Calculated properties

monoclinic ZrO2 (P21/c), Ge on Zr's site next to N on O's site, charge 0, spin 1/2, on the O site with 3 Zr at a mean 2.09 Å, about C1 symmetry, nucleus: Zr with 6 O at 2.03 to 2.27 Å and 1 N at 2.28 Å, 2.28 Å from the atom with the most spin | HSE06 (remark: this charge is never the stable one) | C<sub>Q</sub>(⁹¹Zr) 26.5 MHz | η<sub>Q</sub> 0.42 | atomic spin population (Voronoi partitioning) -0.004 electrons | l = 0 projected spin population in the atom's PAW sphere -0.003 electrons | d-orbital spin population in the atom's PAW sphere -0.005 electrons